Computed values

At the LAK on r²SCAN geometries level, a Zn atom (neighbours O at 1.92, 1.97 and 1.98 Å; H at 1.65 and 1.75 Å; nearest metal Zn at 2.95 Å; 1.65 Å from the defect) at an O vacancy holding two H (charge +1; as two H on metals; the missing O was bonded to 3 In and 1 Zn; nearest metals Zn at 1.7 Å, In at 2.3 Å, In at 2.3 Å, In at 2.5 Å and Zn at 3.0 Å) in non-crystalline InGaZnO₄ (remark: a learned potential made the glass; the structure isn't a minimum in HSE06; the isotropic part lacks core polarization; this form is never the stable one in HSE06) shows a ⁶⁷Zn Fermi contact coupling constant of -67.7 MHz, a smallest-magnitude ⁶⁷Zn A-tensor principal component of -55.1 MHz, an intermediate-magnitude ⁶⁷Zn A-tensor principal component of -60.9 MHz and a largest-magnitude principal value of the ⁶⁷Zn hyperfine tensor of -87.2 MHz.